{"compound": "one CO molecule on free-standing monolayer h-BN with a ten-atom hole (two fused rings) whose 8 rim atoms each carry one H", "system": "the relaxed defect's two sides differ, and one is called the upper, at the transition state for passing through", "method": "r2SCAN+rVV10", "remark": "within the noise", "harmonic vibrational wavenumber ν̃ of the guest, 4th highest mode, host atoms frozen [1/cm]": 86, "harmonic vibrational wavenumber ν̃ of the guest, 5th highest mode, host atoms frozen [1/cm]": 38, "imaginary vibrational frequency along the pathway with the membrane atoms frozen [1/cm]": 55}
{"compound": "single H2S molecule on a suspended graphene membrane with a nanopore left by one missing six-membered ring and 6 nitrogen atoms replacing the rim carbons", "system": "at the transition state for passing through", "method": "r2SCAN+rVV10", "remark": "the molecule can also react with the sheet", "highest harmonic wavenumber of the guest with the sheet frozen [1/cm]": 2724, "frozen-sheet ν̃_harm of the 2nd highest guest mode [1/cm]": 2463, "ω_harm of the guest (3rd highest mode, frozen sheet) [1/cm]": 1048, "harmonic vibrational wavenumber ν̃ of the guest, 4th highest mode, host atoms frozen [1/cm]": 522, "harmonic vibrational wavenumber ν̃ of the guest, 5th highest mode, host atoms frozen [1/cm]": 227, "harmonic vibrational wavenumber ν̃ of the guest, 6th highest mode, host atoms frozen [1/cm]": 208}
{"compound": "one Kr atom on free-standing graphene with a ten-atom hole (two fused rings) whose 8 rim atoms each carry one H", "system": "at the transition state for passing through", "method": "r2SCAN+rVV10", "remark": "within the noise", "frozen-sheet ν̃_harm of the 2nd highest guest mode [1/cm]": 84, "real wavenumber along the path with the sheet held still [cm-1]": 13}
{"compound": "Br/1H-WS2 (one Br atom, free-standing monolayer, one top-side V_S)", "system": "where it lands from above", "method": "r2SCAN+rVV10", "highest harmonic wavenumber of the guest with the sheet frozen [1/cm]": 171, "frozen-sheet ν̃_harm of the 2nd highest guest mode [1/cm]": 166, "ω_harm of the guest (3rd highest mode, frozen sheet) [1/cm]": 128}
{"compound": "one Si atom on free-standing monolayer h-BN with a single N vacancy", "system": "the relaxed defect's two sides differ, and one is called the upper, where it lands from above", "method": "r2SCAN+rVV10", "highest harmonic wavenumber of the guest with the sheet frozen [1/cm]": 461, "frozen-sheet ν̃_harm of the 2nd highest guest mode [1/cm]": 461, "ω_harm of the guest (3rd highest mode, frozen sheet) [1/cm]": 361}
{"compound": "free-standing graphene sheet with one S atom on it and a V_6 pore (one missing hexagon) whose 6 edge atoms are replaced by O", "system": "at the transition state for passing through", "method": "r2SCAN+rVV10", "highest harmonic wavenumber of the guest with the sheet frozen [1/cm]": 157, "frozen-sheet ν̃_harm of the 2nd highest guest mode [1/cm]": 156}
{"compound": "single Ne atom on a pristine freestanding 1H-MoS2 monolayer", "system": "at the transition state for passing through", "method": "r2SCAN+rVV10", "highest harmonic wavenumber of the guest with the sheet frozen [1/cm]": 517, "frozen-sheet ν̃_harm of the 2nd highest guest mode [1/cm]": 509, "real wavenumber along the path with the sheet held still [cm-1]": 222}
{"compound": "one Cl atom on free-standing monolayer h-BN with a divacancy", "system": "where it lands", "method": "r2SCAN+rVV10", "highest harmonic wavenumber of the guest with the sheet frozen [1/cm]": 354, "frozen-sheet ν̃_harm of the 2nd highest guest mode [1/cm]": 350, "ω_harm of the guest (3rd highest mode, frozen sheet) [1/cm]": 158}